CuBO2 (I-42d, tetragonal) / DFT (r2SCAN) / bulk modulus 226 GPa
AgLa3 (Imm2, orthorhombic) / DFT (r2SCAN) / bulk modulus 34 GPa
In2ZnPd3 (P4/mmm, tetragonal) / DFT (r2SCAN) / bulk modulus 142 GPa
Pt2Mo (Immm, orthorhombic) / DFT (r2SCAN) / bulk modulus 296 GPa